Within r2SCAN, ZrFe4Zn8 in I4/mmm is found to have a net magnetization of 0.0 μB per atom. orthorhombic La6CoAs2 in No. 26 was studied in r2SCAN+rVV10, where its net magnetization equals 0.0 μB per atom. Within r2SCAN+U, monoclinic Rb2BaV3F12 in No. 12 is found to have a net magnetization of 0.4 μB per atom. Within r2SCAN+U, triclinic Mn7Fe(PO4)12 in No. 1 is found to have a net magnetization of 0.1 μB per atom. tetragonal Cr3PdN in No. 115 was studied in r2SCAN, where its net magnetization equals 0.0 μB per atom. Within r2SCAN, tetragonal CrPd6Ag in No. 123 is found to have a net magnetization of 0.0 μB per atom. Within r2SCAN+U, Cs2CrPu3O12 in C2/m is found to have a net magnetization of 0.4 μB per atom. monoclinic UCCl in No. 12 was studied in r2SCAN+rVV10, where its net magnetization equals 0.0 μB per atom. LiNi2Br6 in C2/m was studied in r2SCAN+U+rVV10, where its net magnetization equals 0.3 μB per atom. monoclinic Ni3O2(BO3) in No. 10 was studied in r2SCAN+U, where its net magnetization equals 0.6 μB per atom. monoclinic PdTeO4 in No. 14 was studied in r2SCAN, where its net magnetization equals 0.0 μB per atom. Within r2SCAN+U, triclinic PbCu4(AsO4)3 in No. 2 is found to have a net magnetization of 0.0 μB per atom.